Simulation summary

r2SCAN predicts that the (100) surface of Ta4W [I4/m, No. 87] (7.3 Å film) has an average nearest-neighbor distance of 2.715 Å, a separation of the film's two opposite outermost atomic planes of 6.171 Å and a closest atom–atom distance of 2.674 Å.
HSE12s predicts that the (010) surface of Nb5Cr [Cmmm] (6.7 Å film) (remark: doubtful: it includes the strain energy of another functional's geometry) has a specific surface energy of 2.31 J m-2.
PBEsol gives the (010) surface of Cd5STe4 [Cm, No. 8] (4.5 Å film) a specific surface energy of 0.24 J m-2.
PBEsol predicts that Be3HgTe2S2 [Cmm2] has a bulk modulus of 66 GPa.
HSE06 gives the (101) surface of Y3Pt2Ni [P4/mmm, No. 123] (13.0 Å film) an electronic DOS in a window of about ±0.2 eV centered on the Fermi energy of 0.514 states/eV per atom.
HSE06 predicts that a neutral vanadium vacancy defect (Va_{V}) (site 1 of 5) in V11Fe [C2/m, No. 12] (24-atom cell) has an electronic DOS in a window of about ±0.4 eV centered on the Fermi energy of 0.952 states/eV per atom.
PBEsol gives a neutral S self-interstitial (S_{i}) in RbAlS2 [C2, No. 5] (32-atom cell, from the pure elements) (remark: doubtful: the cell, or its vacuum, may be too small for this result) a formation energy E_f of 0.17 eV.
r2SCAN0 predicts that Ga2AsSb [P1] has a calculated largest gap near EF of 1.754 eV and a calculated energy separation between the highest filled and lowest empty states of 1.754 eV. In the lab, GaAs0.5Sb0.5 (alloy, F-43m) shows a band gap of 0.81 eV.
PBEsol predicts that a slab model of the (11-20) surface of ScMoC2 (about 8 Å thick (on the ordered crystal's own axes), with Y for the outermost Sc) has a work function φ of 3.31 eV.
PBEsol gives the (10-10) surface of TaNiGa [P-62m] (16.3 Å film) a specific surface energy of 2.78 J m-2.
PBEsol gives the (110) surface of Ni3Cu [P4/mmm, No. 123] (5.2 Å film) a net magnetic moment μ of 0.49 μB/atom.
HSE06 gives a neutral Cu vacancy defect (Vac_{Cu}) in LiLa2CuO2S2 [P-4m2, No. 115] (32-atom cell) a calculated largest gap near EF of 3.534 eV and a calculated energy separation between the highest filled and lowest empty states of 0.000 eV.